Computed values

Task: estimate the MACE-MPA-0 (machine-learned potential) result for CaLaRuCu (Amm2).
Answer: V/N 23.4 A^3/atom

Task: estimate the GW (G0W0@HSE06) result for AuBiS2 (R-3m) (+1.5% isotropic strain within the (0001) plane).
Answer: calculated E_g 1.25 eV

Q: What does HSE03 give for NiCo2Si2 (P3m1)?
A: The min. optical phonon freq. at Γ (imag. as negative) is 108.7 cm^-1.

Q: What does MACE-MPA-0 (machine-learned potential) give for Ni3Au3Ag2 (Fmm2)?
A: The V/N is 15.4 A^3/atom.

Task: estimate the optB88-vdW result for LiHgBr3 (C2/m).
Answer: E_f -1.26 eV/atom

Task: estimate the HSE12 result for Sb3AlN3P (P3m1) (cell parameters taken from In3AlN3P).
Answer: calculated E_g 0.00 eV

Task: estimate the PET-OMAD-S (machine-learned potential) result for BaCdPb (P63/mmc) (remark: doubtful: it relaxed to a cell whose proportions differ from the given one's by over 8%; without LO-TO splitting).
Answer: ω_max(Γ) 124 cm^-1

Q: What does TM give for LiAlI4 (I-4) (-1.5% isotropic strain within the (100) plane) (remark: doubtful: the cell may not be fully relaxed)?
A: The strain energy is 3.864 meV atom⁻¹ and the mean in-plane stress σ_∥ (positive = tensile) is -0.459 GPa.

Task: estimate the DFT-PBEsol result for Ba2CdTeO6 (R-3).
Answer: V/N 14.5 A^3/atom

Task: estimate the SevenNet-0 (machine-learned potential) result for Sr2NiGe (R3m).
Answer: bulk modulus B_0 14 GPa

Q: What does MACE-MPA-0+D3(BJ) (machine-learned potential) give for Ca5OSe4 (I-4m2)?
A: The Hill-averaged shear modulus G_H is 7.00 GPa, the aggregate Young's modulus Y (VRH) is 19.86 GPa, the elastic stiffness coefficient c11 is 67.53 GPa, the elastic stiffness coefficient c12 is 40.11 GPa, the elastic stiffness coefficient c13 is 29.97 GPa and the elastic stiffness coefficient c33 is 44.89 GPa.

Task: estimate the AM05 result for NaMgRhH6 (F-43m).
Answer: hole effective mass (harmonic mean over directions) 0.722 m0, Hill-averaged shear modulus G_H 34.14 GPa, aggregate Young's modulus Y (VRH) 83.94 GPa, elastic stiffness coefficient c11 98.82 GPa and elastic stiffness coefficient c12 28.08 GPa

Q: What does hybrid DFT (HSE06) give for Na2MnSnS4 (I-4)?
A: The largest atomic spin magnetic moment is 4.462 μ_B.

Q: What does DFT (r2SCAN) give for LaAg4Zn2 (I4/mmm) (cell parameters taken from LaAg4Al2)?
A: The mean distance to the closest neighbouring atom is 2.785 Å and the average distance from the Zn site to its 10 nearest neighbors is 2.855 Å.

Task: estimate the DFT (r2SCAN) result for SrCuBiS3 (Cmcm) (remark: doubtful).
Answer: CBM effective mass 0.41 m0

Q: What does WC give for KCuTe (Cmcm)?
A: The calculated direct gap E_g,dir is 1.835 eV.